Simulation summary

1. PbSb2Te4 (space group R-3m): r2SCAN+rVV10 (remark: without LO-TO splitting) highest optical phonon frequency at Γ 166 cm^-1
2. CaHAsO4 (space group P1): HSE06 calculated direct gap E_g^dir 5.92 eV
3. Ti3Ni3Sb4 (space group I-43d), element: Sb: a learned potential, harmonic, on a structure that the potential relaxed and DFT didn't lowest Γ-point optical phonon frequency from a machine-learned potential (negative if imaginary) 85 cm^-1, MLIP highest zone-center phonon frequency without the non-analytical correction 310 cm^-1, minimum phonon frequency over cell-doubling q-points with a machine-learned interatomic potential (negative values denote imaginary frequencies) 56 cm^-1, frequency of the most unstable phonon mode with a machine-learned interatomic potential (negative, or 0 if all modes are stable) 0 cm^-1, upper limit of the phonon spectrum predicted by an ML potential 310 cm^-1, MLIP-predicted mean phonon wavenumber 169 cm^-1
4. NaAsS2 (space group C2/c): r²SCAN formation energy -0.70 eV atom⁻¹
5. Sr3SnTe4 (space group Fmm2): HSE06 calculated direct gap E_g^dir 1.68 eV
6. KGa2I2Br5 (space group P1): r2SCAN, static, by perturbation theory powder d_eff in the static limit 5.23 pm/V, directional maximum of static d_SHG for like polarizations 8.67 pm/V
7. K2TlAgF6 (space group R3): r²SCAN crystallographic density D_x 4.58 g/cm^3, energy above the lowest-energy combination of other phases 47 meV per atom, cohesive energy 3.45 eV atom⁻¹
8. LuHgSI (space group Pmmn): r2SCAN+D4, averaged at 300 K avg. m_h* 1.21 mₑ